DFT results

DFT (r2SCAN) predicts that HgZnSeTe (Cc) has a formation energy of -0.45 eV per atom.
DFT (r2SCAN) gives MnFe11Ag4Pd2Ni2 (#107) a formation energy of 0.13 eV per atom.
DFT (LDA) predicts that Ta2Sn3S10 (P-3m1) (remark: doubtful: it includes the strain energy of another functional's geometry) has a formation energy of -0.86 eV per atom.
MACE-MPA-0 (machine-learned potential) predicts that CuV2Se6 (#12) (remark: doubtful: it includes the strain energy of another functional's geometry) has a formation energy of -0.44 eV per atom.